Calculated properties

At the DFT (r2SCAN) level, Ta5GaB2 (I4/mcm) shows a Ta d partial DOS at the Fermi level of 0.549 per eV per Ta atom.

At the DFT (r2SCAN) level, AuInO2 (P6_3/mmc) shows a magnetization M of 0.00 Bohr magnetons per atom.

At the hybrid DFT (HSE06) level, Na3AlAs2 (Ibam) shows a theoretical E_g^dir of 1.75 eV.

According to hybrid DFT (HSE06), CaLa2SnO6 (R-3) has a theoretical E_g^dir of 6.16 eV, a mass per unit volume of 6.10 g/cm^3 and an energy above the lowest-energy combination of other phases of 33 meV per atom.

At the r2SCAN+rVV10 level, the chalcopyrite CdSnAs2 (110) surface shows a surface energy of 0.68 J m-2.

According to the RPA on formation and cohesion (on r2SCAN's orbitals), Zr2AuBe2 (P4/mbm) (remark: from hcp Zr) has a RPA formation energy of -0.42 eV/atom.

At the DFT (r2SCAN) level, YTaGe (P4/nmm) shows a magnetization M of 0.22 Bohr magnetons per atom.

According to r2SCAN+U, Li7W5O16 (P1) has a theoretical band-gap energy of 1.73 eV.

According to DFT (r2SCAN), InSiS3 (P-31m) has a volume per atom of 23.0 Å³/atom.

According to r2SCAN+U, CaCrO(PO4) (C2/c) has a ΔE_f of -2.81 eV/atom.

According to G₀W₀@r2SCAN, CrGeSbO6 (P4_2nm) (start: r²SCAN) has a r2SCAN+G0W0 band gap of 3.37 eV, a minimum direct quasiparticle gap within a single spin channel (G_0W_0, r²SCAN starting point) of 3.37 eV, a CBM spin splitting (G0W0, r²SCAN starting point) of 0.00 eV and a quasiparticle spin splitting of the VB edge in r²SCAN-based G_0W_0 of 0.00 eV.

According to DFT (r2SCAN), the Ca2ZrO4 (110) surface (Pbam) has a surface energy of 1.27 J m-2.

According to r2SCAN+rVV10, the (101) surface of Zn(OH)2 (P212121) has a surface energy of 0.70 J m-2.

According to DFT (r2SCAN), the La2InGe2 (201) surface (P4/mbm) has a work function of 3.35 eV.

According to DFT (r2SCAN), the BeGeN2 (110) surface (Pna2_1) has a surface energy of 2.10 J m-2.

At the DFT (r2SCAN) level, CaRu2GeN (Cmcm) shows a mass per unit volume of 7.08 g/cm^3, an energy above the lowest-energy combination of other phases of -8 meV per atom, an atomization energy per atom of 5.21 eV/atom and an electronic density of states at the Fermi level N(E_F) of 0.51 per eV per atom.